1. bare anatase TiO2(001) surface, etch step *TiCl + HCl(g) → *TiCl-Cl + H (on 1 O) (HCl splitting its H-Cl bond; once the site has reacted with 1 HCl), 1.28 nm² surface cell: RPBE//r²SCAN+rVV10 (remark: not checked against measurements; a barrierless path may exist; a higher saddle may lie on the way; the saddle covers only a later part of the step; the surface is metastable, as it has a lower form) intrinsic activation energy (relative to the adsorbed reactant) 0.36 eV, transition state energy with respect to the separated reactants 0.51 eV, overall barrier height, max(Ej − Ei) for state j after state i 0.51 eV
2. amorphous InGaZnO_x (In/Ga/Zn molar ratio 1/2/1), Zn atom (with a share of the trapped electrons; neighbours O at 1.97, 2.05 and 2.08 Å; nearest metal Ga at 2.48 Å; 2.02 Å from the defect) at an O vacancy (charge 0; the missing O was bonded to 2 Ga and 2 Zn; nearest metals Ga at 1.3 Å, Zn at 1.8 Å, Zn at 2.0 Å, Ga at 2.4 Å and Ga at 3.2 Å): HSE06 on r²SCAN geometries (remark: such values missed their lab check; a learned potential made the glass; includes a lasting rearrangement of the glass) nuclear quadrupole coupling constant C_Q of ⁶⁷Zn -17.6 MHz, quadrupole asymmetry parameter η 0.78